Simulation summary

r²SCAN predicts that the Ca-Cu-Ni compound Ca8CuNi3 (Pm) has a mean distance from Ni to its 2 nearest neighbours of 2.359 Å and a mean distance from Cu to its 2 nearest neighbours of 2.402 Å.
r²SCAN predicts that the Y-Ni-Ga compound Y4Ni4Ga (C2/m) has a mean distance from Ni to its 2 nearest neighbours of 2.451 Å.